Simulation summary

* NbTi5C6 (space group P-3m1), +3% uniaxial strain along [0001], other dimensions held: PET-MAD-S 1.6 (machine-learned potential) softest optical mode frequency at q = 0 (negative if unstable) 99.52 cm^-1
* Ta3VRh4 (space group I4/mmm, No. 139): r2SCAN softest optical mode frequency at q = 0 (negative if unstable) 74.87 cm^-1
* K2NiF4-type Rb2MgF4 (space group I4/mmm): PBEsol softest optical mode frequency at q = 0 (negative if unstable) 79.64 cm^-1
* WCo4Al3 (space group I4/mmm, No. 139): r2SCAN softest optical mode frequency at q = 0 (negative if unstable) 178.0 cm^-1
* SrCaMgS3 (space group C2/c, No. 15): PBEsol softest optical mode frequency at q = 0 (negative if unstable) -29.40 cm^-1, average electronic part of the relative permittivity 5.292, zero-frequency electronic refractive index (directional average) 2.300
* BeZnGe2As4 (space group I-4), +6.75% shear strain between [100] and [001]: PET-MAD-S 1.6+D3(BJ) (machine-learned potential) softest optical mode frequency at q = 0 (negative if unstable) 91.20 cm^-1
* BeZnSn2As4 (space group I-42m): PET-OMAD-S (machine-learned potential) softest optical mode frequency at q = 0 (negative if unstable) 65.97 cm^-1, orientation-averaged phonon thermal conductivity at room temperature 17.26 W/(m K), 300 K lattice thermal conductivity (LTC) transverse to the c axis 18.27 W/(m K), c-axis lattice thermal conductivity at room temperature 15.24 W/(m K), orientation-averaged phonon thermal conductivity at room temperature for isotopically pure material 17.95 W/(m K)
* AgHg2BSe4 (space group I-4), -0.8% biaxial strain in the (001) plane: PBEsol softest optical mode frequency at q = 0 (negative if unstable) 16.21 cm^-1
* TaW5Mo2 (space group I4/mmm): PBEsol softest optical mode frequency at q = 0 (negative if unstable) 123.8 cm^-1, phonon contribution to the basal-plane electrical resistivity at room temperature 4.404 μΩ·cm, 300 K lattice-scattering resistivity along c 4.439 μΩ·cm, electron-phonon coupling constant λ 0.233, electron MFP at room temperature 21.39 nm
* Ag3BiS4 (space group I-42m, No. 121): PET-MAD-S 1.6 (machine-learned potential) softest optical mode frequency at q = 0 (negative if unstable) 21.03 cm^-1
* CdSiO3 (space group R-3, No. 148): r2SCAN softest optical mode frequency at q = 0 (negative if unstable) 123.0 cm^-1, average electronic part of the relative permittivity 3.804, zero-frequency electronic refractive index (directional average) 1.950, refractive index difference ne − no 0.117 [experiment: CdSiO3 (orthorhombic): refractive index 1.739 (at 589 nm, single value)]
* pyrite-type SiN2, under biaxial strain of -1.2% in the (001) plane: r2SCAN softest optical mode frequency at q = 0 (negative if unstable) 418.7 cm^-1, average electronic part of the relative permittivity 5.153, zero-frequency electronic refractive index (directional average) 2.270
* MgIn2GeN4 (space group I-42m), -1.5% biaxial strain in the (100) plane: PBEsol softest optical mode frequency at q = 0 (negative if unstable) 138.9 cm^-1
* CoPt2NiSi2 (space group R3m, No. 160), under biaxial strain of +1.5% in the (0001) plane: SevenNet-0 (machine-learned potential) (remark: doubtful: it relaxed to a cell whose proportions differ from the given one's by over 8%) softest optical mode frequency at q = 0 (negative if unstable) 62.00 cm^-1
* TaSi7C2Ge6 (space group Imm2, No. 44): PBEsol softest optical mode frequency at q = 0 (negative if unstable) -55.97 cm^-1
* ordered In0.5Al0.5Se (space group C2/c, No. 15): r2SCAN softest optical mode frequency at q = 0 (negative if unstable) 23.49 cm^-1
* HgAsP (space group P3m1, No. 156): PET-OMAD-S (machine-learned potential) softest optical mode frequency at q = 0 (negative if unstable) 31.72 cm^-1
* zinc blende BeS (space group F-43m, No. 216), under biaxial strain of +1.5% in the (001) plane: PBEsol softest optical mode frequency at q = 0 (negative if unstable) 563.5 cm^-1
* TaAu (space group P4/nmm): r2SCAN softest optical mode frequency at q = 0 (negative if unstable) 86.80 cm^-1
* Ba3Al2MoO9 (space group P-3m1, No. 164), at 2 GPa: PBEsol softest optical mode frequency at q = 0 (negative if unstable) 115.4 cm^-1
* CdZn5O6 (space group P3m1, No. 156): r2SCAN softest optical mode frequency at q = 0 (negative if unstable) 34.91 cm^-1, orientation-averaged phonon thermal conductivity at room temperature 14.15 W/(m K), 300 K lattice thermal conductivity (LTC) transverse to the c axis 17.72 W/(m K), orientation-averaged phonon thermal conductivity at room temperature for isotopically pure material 15.20 W/(m K)
* AuCuGa2O4 (space group P-6m2), at 4 GPa: MACE-MPA-0 (machine-learned potential) softest optical mode frequency at q = 0 (negative if unstable) 46.17 cm^-1
* BaLa2O4 (space group Fd-3m, No. 227): r2SCAN softest optical mode frequency at q = 0 (negative if unstable) 68.79 cm^-1, orientation-averaged phonon thermal conductivity at room temperature 7.190 W/(m K), orientation-averaged phonon thermal conductivity at room temperature for isotopically pure material 7.200 W/(m K)
* Ca2As2O7 (space group C2/m, No. 12), keeping the Ca2Ta2O7 lattice: PBEsol softest optical mode frequency at q = 0 (negative if unstable) -91.84 cm^-1, average electronic part of the relative permittivity 3.087, zero-frequency electronic refractive index (directional average) 1.757